Crystal; Symmetry; Theory; Result
triclinic C₂₂H₃₄MnN₆O₁₂; P-1; r2SCAN+rVV10; "zz component of the Mn electric-field-gradient tensor in its principal axis system -3.97 ×10²¹ V/m²; EFG asymmetry parameter η at the Mn site 0.50; absolute value of eQV_zz/h at the manganese nucleus 31.7 MHz; highest Mn NQR frequency 9.09 MHz"
LuNiP; P63/mmc; DFT (r2SCAN); "C11 271 GPa; C12 119 GPa; C13 91.4 GPa; C33 163 GPa; C44 76.7 GPa"
tetragonal As₂LaZn; P4/nmm; DFT (r2SCAN); "absorption cross section per unit volume of a small sphere in water from 400 to 700 nm 11 μm²/μm³; absorption cross section per unit volume of a small sphere in water from 700 to 1350 nm 8.2 μm²/μm³"
rhombohedral Ca₂GePd₆; R-3m; DFT (r2SCAN); "plasma energy ħω_p 3.57 eV; rms Fermi velocity ⟨v_F²⟩^(1/2) 6.14 ×10⁵ m/s; product of resistivity and mean free path 25.7 ×10⁻¹⁶ Ω m²; smallest principal plasma frequency 3.44 eV; maximum plasma frequency 3.81 eV; ρ × λ (best axis) 23.6 ×10⁻¹⁶ Ω m²"
orthorhombic BiSb₂Se₄; Cmcm; r2SCAN+rVV10; N(EF) including spin-orbit coupling 0.43 per eV per atom
Ti2CuZn3; Pmm2; DFT (r2SCAN); "Ti 3d PDOS per atom integrated over occupied states 3.1; occupied Ti 3d band center relative to the Fermi level -1.60 eV; Cu 3d PDOS per atom integrated over occupied states 9.7; occupied Cu 3d band center relative to the Fermi level -3.35 eV; Zn 3d PDOS per atom integrated over occupied states 9.9; occupied Zn 3d band center relative to the Fermi level -7.43 eV"
tetragonal CaGaGeRh₂; P4/nmm; DFT (r2SCAN); "zz component of the Ca electric-field-gradient tensor in its principal axis system 0.73 ×10²¹ V/m²; EFG asymmetry parameter η at the Ca site 0.00; absolute value of eQV_zz/h at the calcium nucleus 0.722 MHz; highest Ca NQR frequency 0.155 MHz; zz component of the Ga electric-field-gradient tensor in its principal axis system -1.27 ×10²¹ V/m²; EFG asymmetry parameter η at the Ga site 0.00"
La2MgIr4Si3; P-4m2; DFT (r2SCAN); "plasma energy ħω_p 3.71 eV; rms Fermi velocity ⟨v_F²⟩^(1/2) 3.62 ×10⁵ m/s; product of resistivity and mean free path 14.8 ×10⁻¹⁶ Ω m²; smallest principal plasma frequency 3.28 eV; maximum plasma frequency 3.91 eV; ρ × λ (best axis) 13.7 ×10⁻¹⁶ Ω m²"
Sn5(PO4)6; R-3; DFT (r2SCAN); me* 1.40 mₑ
orthorhombic CsI₅Ra₂; Immm; r2SCAN+rVV10 shifted to the HSE06 gap; "refractive index n (λ → ∞) 1.87; electronic dielectric constant 3.49; RI at 589 nm 1.92; birefringence in the long-wavelength limit 0.038; birefringence value (Δn) at λ = 589 nm 0.043; Abbe number 24"
orthorhombic KSe₆Th₂; Immm; r2SCAN+rVV10; "modulus of rigidity 24.8 GPa; modulus of elasticity 62.6 GPa; Poisson coefficient 0.26; volumetric mass density 6.34 g/cm³; bulk modulus B 40.3 GPa; AU 1.3"
rhombohedral CeEu₃O₆; R-3; DFT (r2SCAN); "ρλ along the worst axis 142 ×10⁻¹⁶ Ω m²; spin polarization of the current 100 %"
cubic As₄Bi₃Sb; Pm-3m; r2SCAN+rVV10; "R(450 nm) 94 %; R(550 nm) 94 %; R(633 nm) 93 %; R(650 nm) 93 %"
C11H7N5; Cc; hybrid DFT (HSE06); "calculated lowest direct bandgap 3.78 eV; calculated Eg^SOC 3.71 eV"
Sc4CoAl3; P4/mmm; DFT (r2SCAN); "bare Drude plasma energy 3.25 eV; lowest principal unscreened plasma frequency 2.64 eV; lowest plasmon energy ħω_pl 14.45 eV; solar absorptivity of the opaque material 46 %; VLT (10 nm film) 19 %; width of the photon-energy range with hyperbolic dispersion 0.00 eV"
monoclinic Cu₂SSe₂Zr; C2/m; hybrid DFT (HSE06); calculated VBM–CBM gap 1.01 eV
rhombohedral CuPtZn₆; R-3m; DFT (r2SCAN); "wavelength of the dip in R(λ) 420 nm; reflectance R(λ_dip) 57 %"
rhombohedral BeTe₂Zn; R3m; r2SCAN+rVV10; cell volume per atom 25.3 A^3/atom
tetragonal InRuSc₂; P4/mmm; DFT (r2SCAN); bulk modulus 101 GPa
hexagonal SiTe₂Zr₆; P-62m; DFT (r2SCAN); "mean Bader atomic volume of zirconium 18.1 Å^3; mean Bader atomic volume of silicon 24.1 Å^3; mean Bader atomic volume of tellurium 30.7 Å^3"
monoclinic ordered Mg₀.₅Zn₀.₅S; Cm; DFT (r2SCAN); "Zn–S nearest-neighbor distance 2.33 Å; Mg–S nearest-neighbor distance 2.42 Å"
monoclinic AsBaKS₄; P2₁/m; r2SCAN+rVV10; me* 0.95 mₑ
trigonal GaO₆TeY; P-31c; DFT (r2SCAN); "mean Bader atomic volume of yttrium 12.9 Å^3; mean Bader atomic volume of gallium 6.9 Å^3; mean Bader atomic volume of tellurium 8.3 Å^3; mean Bader atomic volume of oxygen 13.7 Å^3"
orthorhombic Se₄Sn₂Sr; I222; r2SCAN+rVV10 shifted to the HSE06 gap; "refractive index n (λ → ∞) 3.08; electronic dielectric constant 9.51; RI at 589 nm 4.58; birefringence in the long-wavelength limit 0.464; birefringence value (Δn) at λ = 589 nm 2.179; E_onset (direct absorption, α = 1/μm) 1.84 eV"